DFT results

formula	space group	system	theory	remark	result
beta-Fe2PO5	I41/amd	-	rSCAN	not the ground state	magnetic moment 1.1 μ_B/atom
FeIrNiGa	F-43m, #216	-	r²SCAN+rVV10	-	formation enthalpy -0.3 eV/atom
MnFe₁₄Si	Cmmm, #65	+0.75% [100] uniaxial strain	r²SCAN	-	magnetic moment 2.2 μ_B/atom
ordered HfS₀.₅Se₁.₅	P3m1, #156	under biaxial strain of -3% in the (0001) plane, other dimensions fixed	r²SCAN+D3(BJ)	-	average in-plane stress (tensile positive) -5.498 GPa
W₆Si₃C₂N	P2, #3	(001)-plane biaxial strain: -0.5%	LDA	-	electronic DOS in a window of about ±0.4 eV centered on the Fermi energy 0.485 states/eV per atom
TiRu₄Al₃	Cmmm, #65	-	r²SCAN	-	volume 14 Å3/atom
YScOS2	P4/nmm	-	MACE-MPA-0 (machine-learned potential)	-	volume 19 Å3/atom
GaTaO₄	Cmmm, #65	-	r²SCAN	-	formation enthalpy -2.7 eV/atom
VCrC	P-31m, #162	-	r²SCAN+rVV10	-	formation enthalpy -0.3 eV/atom
NpNi₂Si₂	I4/mmm, #139	under biaxial strain of +2.25% in the (110) plane, other dimensions fixed	PBEsol	-	magnetic moment 0.0 μ_B/atom
TaMoRu₃Co₃	P-4m2, #115	shear strain of +1.5% between the [100] and [001] directions	PBEsol	-	calculated band-gap energy 0.0 eV
CsAlF₄	P4/mbm, #127	fixed RbAlF₄ cell	HSE06@PBE	-	calculated band-gap energy 9.8 eV
MnO	R-3m, #166	under biaxial strain of -3.6% in the (0001) plane, other dimensions fixed	MACE-MPA-0 (machine-learned potential)	doubtful	energy relative to the unstrained structure 38.63 meV atom⁻¹; average in-plane stress (tensile positive) -15.27 GPa
Pb₄Zn₂Se₅Te	P-3m1, #164	-	WC	-	calculated band-gap energy 0.0 eV
K₂ZnSnSe₄	I-42m, #121	-	SevenNet-0 (machine-learned potential)	-	lowest zone-center optical phonon frequency (negative if imaginary) 50.84 cm^-1
NbO	Pm-3m, #221	+1.5% [111] uniaxial strain	MN12-SX	-	electronic DOS in a window of about ±0.2 eV centered on the Fermi energy 0.243 states/eV per atom